GaAl4N5 (R3m), at 2 GPa | DFT (PBEsol) | volume: 10.6 Å³/atom
Mg5Se3Te2 (Imm2) | evGW@r2SCAN | theoretical band gap: 3.87 eV
tetragonal KCl2 (I4/mmm) | WC (remark: without LO-TO splitting) | highest zone-center phonon: 375 cm-1
3R-TaSe2 (R3m), at 4 GPa | HSE06+D3(BJ) (remark: without LO-TO splitting) | highest zone-center phonon: 277 cm-1